Simulation summary

HSE gives SnCd3SeTe3 (space group R3m) (remark: doubtful: it includes the strain energy of another functional's geometry) an energy of formation of -0.5 eV per atom.